cubic ordered Ti₃In₀.₅Ga₀.₅ in #200
functional: PBEsol
bulk modulus K: 122 GPa

rhombohedral Tl₂SrTe₂ in #166, start: r²SCAN
functional: GW (G0W0 from r²SCAN)
calculated bandgap energy: 1.91 eV

TlCo3O6 in Cmcm
functional: r2SCAN
bulk modulus K: 100 GPa

24R-SiC in R3m
functional: HSE06
calculated minimum direct band gap: 3.81 eV
measured: SiC (cubic, F-43m): smallest direct gap = 6.0 eV (300 K)